DFT results

r2SCAN predicts that the (1 0 1) surface of ZnNi2La2 [No. 71] (terminated by half a plane of Zn over La) has a workfunction of 2.61 eV.
r2SCAN predicts that the (1 0 2) surface of Cu3TmBa2O6 [No. 123] (terminated by O (out of CuO) over Tm, from the bulk band edges) (remark: 4f levels left out) has an ionization energy of 4.52 eV.
r2SCAN predicts that the (110) surface of Heusler Ru2TiSn [Fm-3m] (ending in Ru2TiSn over Ru2TiSn) has a vertical relaxation of surface ruthenium (negative towards the centre of the slab) of -0.14 Å, a vertical relaxation of surface titanium (negative towards the centre of the slab) of -0.13 Å and a vertical relaxation of surface tin (negative towards the centre of the slab) of 0.26 Å.
HSE06 predicts that Ga_Si-Sb_Si in diamond cubic silicon [No. 227] (remark: shallow levels aren't counted) has a most favorable charge state for all E_F from VBM to CBM of 0 e.
r2SCAN+rVV10 gives the (21-30) surface of β-copper(I) iodide [No. 186] (terminated by CuI over CuI, from the bulk band edges) an ionization energy of 5.01 eV. When CuI (F-43m) is measured, the ionisation energy is 6 eV (photoemission threshold).
HSE06 predicts that a V_O center in Sn2MgO5 [No. 63] (site 8f at 0 0.05 0.12) (remark: further charges may be stable) has a (2+/+) thermodynamic transition level above the valence band edge of 2.56 eV, a (2+/+) thermodynamic transition level below the conduction band edge of 1.04 eV, a (+/0) thermodynamic transition level above the valence band edge of 2.65 eV and a (+/0) thermodynamic transition level below the conduction band edge of 0.95 eV.
r2SCAN gives the (01-12) surface of LaNi3Al9 [R32] (ending in half a plane of LaAl over Al, Al and 2 Ni) a workfunction of 3.78 eV.
r2SCAN gives the (10-10) surface of Sn5Al4Li9 [No. 164] (terminated by Li3AlSn2 over Li3Al2Sn) a specific surface energy of 0.52 J m-2.
HSE06 predicts that the (10-17) surface of GeAs2Se4 [No. 166] (terminated by half a plane of GeAs2Se2 over Se, from the bulk band edges) has an ionization energy of 5.08 eV.
HSE06 predicts that a Ti_Al center in zinc blende aluminum phosphide [No. 216] has a PL FWHM (300 K, electron capture, initial charge +1) of 0.28 eV.
r2SCAN with HSE06 band edges gives a Se_i center in Zn2MgSe3 [No. 9] (remark: further charges may be stable) a (+/0) thermodynamic transition level above the valence band edge of 0.37 eV, a (+/0) thermodynamic transition level below the conduction band edge of 2.42 eV, a (0/2−) thermodynamic transition level above the valence band edge of 2.78 eV and a (0/2−) thermodynamic transition level below the conduction band edge of 0.00 eV.
r2SCAN+rVV10 with HSE06 band edges predicts that a Li_Zn center in ZnCd2MgSe4 [No. 82] (remark: further charges may be stable) has a (+/−) thermodynamic transition level above the valence band edge of 0.16 eV and a (+/−) thermodynamic transition level below the conduction band edge of 2.07 eV.
r2SCAN with HSE06 band edges predicts that a La_Sr center in Nb2Sr4O9 [No. 176] (site 2b at 0 0 0) has a zero-phonon line (ZPL) for hole capture at q = 0 of 4.32 eV, a reorganisation energy λ for hole capture by a centre of charge 0 of 1.04 eV, a mean phonon energy E_ph for capture of a hole by the 0 charge state of 68 meV, a lower bound on the HR factor for hole capture at charge 0 of 15.4, a classical barrier for nonradiative hole capture in charge state 0 of 2.57 eV and a peak photon energy emitted if hole capture by the 0 charge state is radiative of 3.27 eV.
HSE06 predicts that C_Si-Mg_Si in alpha-quartz silica (remark: C_Si–Mg_Si(+2) can rearrange into a lower defect; the host may rearrange around C_Si–Mg_Si(+2); the host may rearrange around C_Si–Mg_Si(+1); C_Si–Mg_Si can rearrange into a lower defect) has a (2+/+) thermodynamic transition level above the valence band edge of 0.50 eV and a (2+/+) thermodynamic transition level below the conduction band edge of 7.29 eV.
HSE06 predicts that a H_i center in strontium stannate [No. 63] has a (+/0) thermodynamic transition level above the valence band edge of 4.09 eV and a (+/0) thermodynamic transition level below the conduction band edge of 0.03 eV.
r2SCAN predicts that the (1 1 0) surface of Sc4AsSe4 [No. 87] (terminated by half a plane of As over Sc) has a directionally averaged tensile surface stress of 0.6 N/m.
r2SCAN gives the (1 0 0) surface of Fe8Ba6S15 [No. 87] (terminated by S over half a plane of Ba, 2 S and 2 Fe) a local magnetic moment of the topmost Fe atoms of 3.31 μ_B.
r2SCAN+U gives the (1 0 0) surface of SrMn2P2O8 [No. 2] (terminated by SrMn over O, O, O, O and MnPO3 and, on the other side, terminated by Sr over Mn) a surface energy averaged over both terminations of 0.75 J m-2, a position of filled surface states above the valence band edge of 0.34 eV and an average tensile surface stress (τ_11 + τ_22)/2 of -0.1 N/m.
RPA+ on r2SCAN's orbitals predicts that interstitial silicon diffusion in molybdenum disulfide (bulk 2H, q=+2) (remark: this method missed its lab check) has a barrier height for (0 0 1) in-plane migration of 1.26 eV.
r2SCAN+rVV10 with HSE06 band edges gives Ni on Mo's site in MoSeS [P-3m1] (in the growth that favours it most) (remark: further charges may be stable) a defect formation energy at mid-gap of 2.67 eV.
HSE06 gives Ca on Y's site next to a vacancy of Y in cubic Y2O3 [Ia-3] (remark: Ca_Y–v_Y(-4) may not be converged) a (3−/4−) thermodynamic transition level above the valence band edge of 2.24 eV and a (3−/4−) thermodynamic transition level below the conduction band edge of 3.41 eV.
r2SCAN+rVV10 with HSE06 band edges gives Br vacancy in CsCdBr3 [P63/mmc] (in the growth that favours it most) (remark: further charges may be stable) a formation energy in the +1 charge state with the Fermi level at the valence band maximum of -1.67 eV, a formation energy in the 0 charge state with the Fermi level at the valence band maximum of 1.33 eV and a formation energy in the -1 charge state with the Fermi level at the valence band maximum of 4.17 eV.
r2SCAN predicts that the (0 1 0) surface of IrMo2B2 [No. 58] (terminated by B over Ir) has a specific surface energy of 2.87 J m-2.
r2SCAN+rVV10 with HSE06 band edges predicts that Zn vacancy in ZnIn2Te3Se [P1] (in the growth that favours it most) (remark: further charges may be stable) has a formation energy in the 0 charge state with the Fermi level at the valence band maximum of 1.64 eV, a formation energy in the -1 charge state with the Fermi level at the valence band maximum of 1.71 eV and a formation energy in the -2 charge state with the Fermi level at the valence band maximum of 2.56 eV.